{"compound": "elementary step SiH3Cl(ads) → SiH3(ads) + Cl(ads) on PF3-precovered (2.9 nm⁻²) δ-Ni2Si(100) with Ni termination, indexed in the b < a < c setting", "system": "1.05 nm² cell", "method": "harmonic transition-state theory on RPBE//rev-vdW-DF2", "remark": "the layer rearranges into a higher form than its reference, and a lower one may exist; the barrier may be too high, as the path starts above the reactants' lowest state", "log10 kb (s⁻¹ per site, unit coverages) at 300 °C": 4.1}
{"compound": "the reaction CH3OH* → CH3* + OH* on Ru(10-15) precovered with 5.9 C2H5 per nm²", "system": "1.35 nm² cell", "method": "harmonic transition-state theory on RPBE//rev-vdW-DF2", "remark": "the layer rearranges into a higher form than its reference, and a lower one may exist; the layer rearranges into a lower form than its reference; the layer has a lower arrangement that the search missed; the search may have missed a lower arrangement of the layer", "log10 kb (s⁻¹ per site, unit coverages) at 300 °C": -2.8}
{"compound": "Si3H8* → SiH3SiHSiH3* + H* over Ni/Si-terminated NiSi(111) carrying 1.9 dmap/nm²", "system": "1.54 nm² cell, dmap: 1-dimethylamino-2-propoxide", "method": "harmonic transition-state theory on optB88-vdW//rev-vdW-DF2", "remark": "the same calculation in rev-vdW-DF2 missed its lab check on clean surfaces' barriers; the layer rearranges into a lower form than its reference; the layer has a lower arrangement that the search missed", "log10 kb (s⁻¹ per site, unit coverages) at 300 °C": 4.3}
{"compound": "SiH2I2* → SiH2I* + I*, Co/Si-terminated CoSi(100), 0.6 iPr-dad nm⁻² precoverage", "system": "1.56 nm² cell, iPr-dad: 1,4-diisopropyl-1,4-diazabutadiene", "method": "harmonic transition-state theory on rev-vdW-DF2", "remark": "this method missed its lab check on clean surfaces' barriers", "log10 kb (s⁻¹ per site, unit coverages) at 300 °C": 5.7, "log10 of the reactive sticking coefficient at 300 °C, neglecting site blocking by the layer": 0.0}
{"compound": "reaction TaH3(cyclo[CCHCHCHCH])(Cp)* → TaH3(Cp)* + cyclo[CCHCHCHCH]* on N-terminated ε-TaN(10-11)", "method": "harmonic transition-state theory on rev-vdW-DF2", "remark": "this method missed its lab check on barriers; the saddle has no imaginary mode on a rigid slab; the barrier may be too low, as DFT didn't follow the whole path", "log10 kb (s⁻¹ per site, unit coverages) at 300 °C": 0.2}
{"compound": "reaction Rh(acac)(CO)2* + H* → Rh(CO)2* + Hacac* on Rh(111)", "system": "Hacac: acetylacetone (enol), acac: acetylacetonate", "method": "harmonic transition-state theory on optB88-vdW//rev-vdW-DF2", "remark": "the same calculation in rev-vdW-DF2 missed its lab check on barriers; a ligand is bound by another atom than usual; the saddle is only one stage's, and another may be higher; DFT didn't follow the whole path", "log10 kb (s⁻¹ per site, unit coverages) at 300 °C": 6.9}
{"compound": "decomposition of SiCl2I2* to SiClI2* and Cl* on the Sc/Si-terminated (010) surface of ScSi indexed with c < a < b", "method": "harmonic transition-state theory on rev-vdW-DF2", "remark": "this method missed its lab check on barriers; a lower path, on which other bonds change too, may exist; it probably has a faster way to split; only an estimate, as no saddle converged; a reactant or product has no intact minimum", "log10 kb (s⁻¹ per site, unit coverages) at 300 °C": -22.7}
{"compound": "reaction Ir(PF3)* → Ir* + PF3* on Si-terminated IrSi(011) (axes b < a < c) precovered with 10.2 P per nm²", "system": "1.57 nm² cell", "method": "harmonic transition-state theory on optB88-vdW//rev-vdW-DF2", "remark": "the same calculation in rev-vdW-DF2 missed its lab check on clean surfaces' barriers; the surface itself rearranges; the layer rearranges into a higher form than its reference, and a lower one may exist; an adsorbed state may be short-lived", "log10 kb (s⁻¹ per site, unit coverages) at 300 °C": 10.6}
{"compound": "CH2N* → CH2* + N* step on a θ-CuAl2(101) slab with mixed Al/Cu termination", "method": "harmonic transition-state theory on rev-vdW-DF2", "remark": "this method missed its lab check on barriers; the surface itself rearranges; a lower minimum than the products' lies just after the saddle", "log10 kb (s⁻¹ per site, unit coverages) at 300 °C": -1.7}
{"compound": "Ir(c-CCHCHCHCH)(CO)2* → Ir(CO)2* + c-CCHCHCHCH* on Ir(100)", "method": "harmonic transition-state theory on rev-vdW-DF2", "remark": "this method missed its lab check on barriers", "log10 kb (s⁻¹ per site, unit coverages) at 300 °C": 10.5}
{"compound": "Al(CH3)3* + MoF6* → Al(CH3)3F* + MoF5* on Mo(111)", "method": "harmonic transition-state theory on RPBE//rev-vdW-DF2", "remark": "the path may rise further; only an estimate, as no saddle converged; further bonds break past the saddle", "log10 kb (s⁻¹ per site, unit coverages) at 300 °C": 3.1}
{"compound": "Si3H8* + F* -> SiH3SiH2SiH2* + HF* on Si/Ti-terminated Ti5Si3 (0001)", "method": "harmonic transition-state theory on r²SCAN+rVV10//rev-vdW-DF2", "remark": "the same calculation in rev-vdW-DF2 missed its lab check on barriers; run without spin, with rev-vdW-DF2's change with spin added; the program warned about an electronic state; an adsorbate has partly split; a much lower path may exist; only an estimate, as no saddle converged", "log10 kb (s⁻¹ per site, unit coverages) at 300 °C": 5.4}
{"compound": "the reaction Al(CH3)3* → Al(CH3)2* + CH3* on Al/Ni-terminated NiAl(110) precovered with 1.2 iPr-amd per nm²", "system": "1.64 nm² cell, iPr-amd: N,N'-diisopropylacetamidinate", "method": "harmonic transition-state theory on rev-vdW-DF2", "remark": "this method missed its lab check on clean surfaces' barriers; the saddle has no imaginary mode on a rigid slab", "log10 kb (s⁻¹ per site, unit coverages) at 300 °C": 8.3}
{"compound": "the reaction Pt(CH2)(CH3)(CO)2* → Pt(CH3)(CO)2* + CH2* on Pt(111)", "method": "harmonic transition-state theory on optB88-vdW//rev-vdW-DF2", "remark": "the same calculation in rev-vdW-DF2 missed its lab check on barriers; a ligand is bound by another atom than usual; the barrier may be far too high, as the path may not begin at the reactant's lowest pose", "log10 kb (s⁻¹ per site, unit coverages) at 300 °C": 9.3}
{"compound": "cleavage of adsorbed SiH3Cl to adsorbed SiH2Cl plus adsorbed H on Ru/Si-terminated CsCl-type RuSi(110) precovered to 3.1 PF3 per nm²", "system": "0.97 nm² cell", "method": "harmonic transition-state theory on RPBE//rev-vdW-DF2", "log10 kb (s⁻¹ per site, unit coverages) at 300 °C": 9.8, "log10 of the reactive sticking coefficient at 300 °C, neglecting site blocking by the layer": -3.2}
{"compound": "H2O* + I* → HI* + OH* on Al-terminated Ni2Al3(10-11)", "method": "harmonic transition-state theory on RPBE//rev-vdW-DF2", "log10 kb (s⁻¹ per site, unit coverages) at 300 °C": 11.6}